| compound | space group | case | theory | remark | result |
|---|---|---|---|---|---|
| alpha-quartz SiO2 | P3221 | Ga on Si's site next to P on Si's site, charge -1, spin 1/2, about C1 symmetry, nucleus: O with 1 Si at 1.61 Å and 1 P at 1.70 Å, 1.7 Å from the atom with the most spin | PBEsol on HSE06 geometries | this charge is never the stable one | ¹⁷O hyperfine coupling (Axx + Ayy + Azz)/3 -150 MHz; electron–nuclear dipolar coupling constant T for ¹⁷O (A∥ = A_iso + 2T) -26.1 MHz; ¹⁷O nuclear quadrupole coupling e²Qq/h -5.57 MHz; N↑ − N↓ in the atom's Voronoi cell 0.172 electrons |
| monoclinic HfO2 | - | Co on the Hf site (Co_{Hf}), charge +2, spin 3/2, about C1 symmetry, nucleus: O with 1 Co at 1.97 Å and 2 Hf at 2.30 to 2.44 Å, 1.97 Å from the atom with the most spin | r²SCAN on HSE06 geometries | a lower, rearranged state exists; the ground state is unsure; in a test radical the isotropic part was over 25% off the all-electron value | ¹⁷O hyperfine coupling (Axx + Ayy + Azz)/3 -35.1 MHz; electron–nuclear dipolar coupling constant T for ¹⁷O (A∥ = A_iso + 2T) -37.1 MHz |